At the DD-r²SCAN level, nitrogen at the oxygen position neighboring hydrogen in an interstitial position in monoclinic hafnium(IV) oxide (lowest-energy configuration for each charge state) (remark: the pair may not be bound; its two charges lie on unlike sites or axes; not checked against measurements) shows a transition level above valence band (0/-2) of 5.08 eV, a pressure coefficient of the transition level's height above the valence band (0/-2) of 23 meV/GPa and a pressure coefficient of the transition level's depth below the conduction band (0/-2) of -15 meV/GPa.
At the r²SCAN+rVV10 on rescaled rev-vdW-DF2 geometries level, one Rh atom filling a monovacancy 2.2 Å beneath the Ir(111) surface (remark: the same calculation in rev-vdW-DF2 missed its lab check on pure metals) shows a substitution energy (Rh taken from solid Rh, Ir returned to solid Ir) of -0.14 eV and a segregation energy (from the like site 4.4 Å deep, negative if this site is favored) of -0.04 eV.
According to PBEsol, Si-site Al at the commensurate B20 CoSi(001)/TiN(111) heterointerface, Ti-terminated on the TiN side (1 solute per 1.15 nm², 6:15 surface unit cell match, twist angle 0°, TiN strain 1.5% and -2.4%) (remark: not checked against measurements; an idealized interface, with no sites tried inside the TiN; the interface was relaxed in a higher electronic state) has a segregation energy from a substitutional site in bulk CoSi (negative if bound) (most stable site) of -0.17 eV.
According to PBE0-D3(BJ)//ωB97X-D3(BJ), the gas-phase silylation Rh(EtCp)(CO)2 + SiH4 → Rh(SiH3)(CO)2 + EtCpH (EtCpH: 1-ethylcyclopentadiene) (remark: not checked against measurements) has a reaction enthalpy at 298 K of 123.2 kJ/mol.
At the PBEsol ΔSCF on r²SCAN geometries level, an oxygen-site vacancy neighboring hydrogen in an interstitial position in rutile tin(IV) oxide in P4₂/mnm, No. 136 (charge +1, atom: O with 3 Sn at 2.05 to 2.10 Å, 2.6 Å from the defect) (remark: such values missed their lab check; the H fills the vacancy) shows a core-level O 1s binding-energy shift (relative to the perfect crystal) of 0.53 eV.
At the BEEF-vdW on rescaled rev-vdW-DF2 geometries level, inward hopping of O atoms at the NiAl(110) surface with Al/Ni termination (weakest-bound O_ads of 7 per cell (10.0 atoms nm⁻²), starting in the first 2.15 Å below the surface and ending 2.15–4.3 Å below it, both at minimum-energy sites, coadsorbates staying on the surface) (remark: not checked against measurements) shows an overall barrier (without zero-point energy) of 1.46 eV.
At the scalar-relativistic ωB97M-V level, a free pair of neutral boron and sulfur atoms (lowest state found, E(AB) − E(A) − E(B)) (remark: not checked against measurements) shows an interaction energy (1.3 Å apart) of -2.350 eV and an interaction energy (1.4 Å apart) of -4.531 eV.
At the r²SCAN+rVV10//rev-vdW-DF2 level, NH2NH adsorbed on Rh(111) precovered with 7.9 NH per nm² (1.01 nm² cell) (remark: the same calculation in rev-vdW-DF2 missed its lab check on clean surfaces; the slab's lower magnetic state isn't used) shows a formation energy (against NH3(g) and H2(g)) of 2.14 eV and a change in adsorption energy from the clean surface (positive if weaker) of 1.71 eV.